Calculated properties

Calculations on BaCuSO (Pmmm) with HSE06 yield a calculated VBM–CBM gap of 0.00 eV.

With WC, we obtain for CoIr3 (Pm-3m) a calculated VBM–CBM gap of 0.00 eV.

With r2SCAN, we obtain for Ag2InAsSe4 (I-4) a calculated VBM–CBM gap of 0.98 eV.

Calculations on the rubidium lanthanum indium oxide Rb2LaInO4 (P2/m) with mBJ yield a calculated VBM–CBM gap of 3.87 eV.

Calculations on ordered Hf0.2Ti0.8S2 (P-3m1) (-3% biaxial strain in the (0001) plane) with HSE06+D3(BJ) (remark: doubtful) yield a calculated VBM–CBM gap of 0.46 eV.

Calculations on anti-K2NiF4-type Ca4Bi2O (+3.6% shear strain between [001] and [100]) with HLE16 yield a calculated VBM–CBM gap of 1.10 eV.

Calculations on NaSnCl3 (P1) (on the lattice of AgSnCl3) with HSE06 yield a calculated VBM–CBM gap of 3.69 eV.

With r2SCAN, we obtain for the Sc-W-Mn compound Sc4WMn5 (P4/mmm) (no spin) a calculated VBM–CBM gap of 0.00 eV.

Calculations on Sn3S2Se (C2/c) (on the lattice of Pb3S2Se) with r2SCAN yield a calculated VBM–CBM gap of 0.00 eV.

Calculations on ordered MgS0.25Se0.75 (Pmm2) with DD-PBE0 yield a calculated VBM–CBM gap of 4.26 eV.

With WC, we obtain for the V-Pd-In compound VPd6In (P4/mmm) a calculated VBM–CBM gap of 0.00 eV.

As measured, unstrained NbS2 (2H, P63/mmc) has a band gap of 0 eV (a metal, no gap). With rev-vdW-DF2, we obtain for 1T-NbS2 (+2% uniaxial strain along [11-20]) a calculated VBM–CBM gap of 0.00 eV.